Calculated properties

Task: estimate the scalar-relativistic r2SCAN result for the Kr + Ba system (two neutral atoms in free space) (in the lowest electronic state located).
Answer: highest occupied orbital energy (0.35 Å apart) -3.39 eV, highest occupied orbital energy (0.4 Å apart) -3.11 eV, highest occupied orbital energy (0.45 Å apart) -3.86 eV, highest occupied orbital energy (0.5 Å apart) -3.85 eV, highest occupied orbital energy (0.6 Å apart) -3.32 eV and highest occupied orbital energy (0.7 Å apart) -3.02 eV

Task: estimate the scalar-relativistic r2SCAN result for the Na + Hf system (two neutral atoms in free space) (in the lowest electronic state located).
Answer: highest occupied orbital energy (1.2 Å apart) -2.42 eV, highest occupied orbital energy (1.3 Å apart) -2.76 eV, highest occupied orbital energy (1.4 Å apart) -2.90 eV, highest occupied orbital energy (1.5 Å apart) -3.02 eV, highest occupied orbital energy (1.6 Å apart) -2.94 eV and highest occupied orbital energy (1.8 Å apart) -2.84 eV

Q: What does scalar-relativistic r2SCAN give for the Cr + Tc system (two neutral atoms in free space) (in the lowest electronic state located)?
A: The highest occupied orbital energy (1.2 Å apart) is -3.05 eV, the highest occupied orbital energy (1.3 Å apart) is -2.88 eV, the highest occupied orbital energy (1.4 Å apart) is -2.80 eV, the highest occupied orbital energy (1.5 Å apart) is -3.11 eV, the highest occupied orbital energy (1.6 Å apart) is -3.30 eV and the highest occupied orbital energy (1.8 Å apart) is -3.25 eV.

Q: What does scalar-relativistic r2SCAN give for the Be + Na system (two neutral atoms in free space) (in the lowest electronic state located)?
A: The highest occupied orbital energy (0.6 Å apart) is -3.06 eV, the highest occupied orbital energy (0.7 Å apart) is -2.93 eV, the highest occupied orbital energy (0.8 Å apart) is -3.12 eV, the highest occupied orbital energy (0.9 Å apart) is -3.30 eV, the highest occupied orbital energy (1 Å apart) is -3.45 eV and the highest occupied orbital energy (1.1 Å apart) is -3.52 eV.